According to r2SCAN meta-GGA, Ag5ScF8 (C2/m) has an elastic-constant Debye temperature T<sub>D</sub> of 150.5 K.